Computed values

monoclinic AgZr(BO₃)₂ in C2/c, No. 15
functional: r2SCAN
ρ: 4.75 g/cm^3

hexagonal CaLa₅Ga₃ in P6₃/mcm, No. 193
functional: r2SCAN
ρ: 5.99 g/cm^3

monoclinic K₂MoCl₆ (potassium hexachloromolybdate(IV)) in C2/m, No. 12
functional: r²SCAN+U+rVV10
ρ: 2.75 g/cm^3

rhombohedral CaNbO₃ in R3c, No. 161
functional: r2SCAN
ρ: 4.84 g/cm^3

LaFe2Al10 in Cmcm
functional: r2SCAN
ρ: 4.17 g/cm^3

orthorhombic C₃H₈ON₂ in Fdd2, No. 43
functional: r²SCAN+rVV10
ρ: 1.24 g/cm^3

BaNi2Al2 in P4/nmm
functional: r2SCAN
ρ: 5.04 g/cm^3

rhombohedral Mg₄Rh₂CuAu in R3̄m, No. 166
functional: r2SCAN
remark: elastically unstable
ρ: 7.63 g/cm^3